Computed values

We ran DFT-PBEsol on MgAg2Cu (No. 139) and found that its cell volume per atom is 16 Å³ per atom.
When wurtzite MgSe (No. 186) (+1.5% equibiaxial strain in (11-20)) is calculated with PBEsol+SOC, the calculated direct band gap is 2.316 eV. Measurements on unstrained MgSe (zinc blende, F-43m) find a band gap of 4.05 eV (300 K).
When CaIn4Bi2 (No. 12) is calculated with HSE12, the electronic density of states near the Fermi level (within about 0.4 eV) is 0.408 states/eV per atom.
When PbSn2Te2Se (No. 5) is calculated with DFT-PBEsol (remark: doubtful: it relaxed to a cell whose proportions differ from the given one's by over 8%), the cell volume per atom is 30 Å³ per atom.
We ran DFT (r2SCAN) on Ti3In (No. 139) (-1% [001] uniaxial strain) and found that its cell volume per atom is 18 Å³ per atom.
We ran DFT (r2SCAN) on hcp Ir (under biaxial strain of +3.6% in the (11-20) plane, other dimensions fixed) and found that its lowest optical phonon frequency at Γ (imaginary shown as negative) is 100.2 cm⁻¹.
When CaMg2CdO4 (Cmmm) (-1.5% biaxial strain in the (001) plane) is calculated with vdW-DF2, the energy difference ΔE with respect to the unstrained lattice is 4.641 meV atom⁻¹ and the direction-averaged in-plane stress σ_ip (positive for tension) is -3.957 GPa.
When Sr3Lu4O9 (No. 146) is calculated with r2SCAN+D3(BJ), the formation energy is -3.6 eV per atom.